Computed values

RbZnInAs₂ (C2/m), (100) slab, 20.2-Å-thick slab
functional: HISS
remark: doubtful: it includes the strain energy of another functional's geometry
surface energy: 0.40 J/m²

LaAg₂Sn (P6₃/mmc), (11-20) slab, 11.9-Å-thick slab
functional: HSE12
remark: doubtful: it includes the strain energy of another functional's geometry
surface energy: 0.93 J/m²

TiRh₆Al₅ (Cmmm), (010) slab, 12.6-Å-thick slab
functional: mBEEF
remark: doubtful: it includes the strain energy of another functional's geometry
surface energy: 1.87 J/m²

Sc₄SiPS₂ (I-4m2), (100) slab, 10.5-Å-thick slab
functional: MACE-MPA-0 (machine-learned potential)
surface energy: 0.73 J/m²